DFT results

Q: What does HSE06 ΔSCF on r²SCAN+rVV10 geometries give for a surface Hf atom (bonded to 6 O, and to O of the adsorbate; 2.3 Å below the adsorbate-free surface's top heavy atom; one of 2 alike) beside intact adsorbed acetone on am-HfO2 with a surface OH concentration of 6.7 per nm² (areal coverage of 0.84 per square nanometer) (remark: its lab check passed, but had no case like this; one small patch, and a learned potential made the glass; a bond of the surface opens; less sure for a transition metal in a compound)?
A: The Hf 4f7/2 relative binding energy (substrate line set to zero) is 0.43 eV.

Q: What does HSE06 ΔSCF on r²SCAN+rVV10 geometries give for a Hf atom (in AlCl2H5HfN3; bonded to 3 N, and to 4 N of the surface) of the adsorbed product of the step Hf-N-H* + AlCl3 → Hf-N-AlCl2* + HCl (earlier: HfCl4 binds at N-H and loses Cl as HCl, then NH3 replaces the grafted group's Cl with NH2, releasing HCl (three times)) on β-Si3N4(0001) with 6.0 NH2 and 6.0 NH per nm² (coverage 0.67 per nm²) (remark: not checked against measurements; the product may have lower forms; less sure for a transition metal in a compound)?
A: The shift in Hf 4f7/2 core ionisation energy relative to hafnium attached to 4 Cl in HfCl4 gas is -4.98 eV.

Q: What does PBEsol ΔSCF on r²SCAN+rVV10 geometries give for a Hf atom (in a molecule with no bond to the surface; bonded to O and 11 C) of intact adsorbed Hf(MeCp)2Me(OMe) on am-SiO2 with a surface OH concentration of 4.1 per nm² (areal coverage of 0.69 per square nanometer) (remark: not checked against measurements; one small patch, and a learned potential made the glass; the surface is metastable, as it has a lower form; less sure for a transition metal in a compound)?
A: The core-level Hf 4f7/2 binding-energy shift (relative to Hf bonded to O and 11 C in gaseous Hf(MeCp)2Me(OMe)) is 0.46 eV.